Calculated properties

HSE06 on r2SCAN geometries predicts that a Zn atom (bonded to 4 O; 2.93 Å from the defect) at an O vacancy (charge 0; the missing O was bonded to 2 In and 2 Ga; nearest metals In at 1.6 Å, Ga at 2.0 Å, Ga at 2.4 Å, In at 2.6 Å and Zn at 2.9 Å) in amorphous-phase InGaZnO4 (remark: such values missed their lab check; a learned potential made the glass) has a quadrupole coupling C_Q of ⁶⁷Zn of 30.7 MHz.
r2SCAN gives N substituting for O in A-lanthanum(III) oxide (Wyckoff 1a site, coordinated by 6 La and 6 O, mean neighbour distance 2.94 Å) (remark: this charge state isn't settled) a distance from the N atom to its nearest neighbour, O (charge +3) of 1.27 Å, a displacement of the N atom from the lattice site (charge +3) of 0.27 Å, a distance from the N atom to its nearest neighbour, O (charge +2) of 1.38 Å and a displacement of the N atom from the lattice site (charge +2) of 0.15 Å.